At the VASP (LDA) level, {Ca6Y6}[Al4Hf4](Al10Si2)O48:Ce phosphor shows an emission energy of 2.665 eV and a vibrational width at 300 K of 218 meV.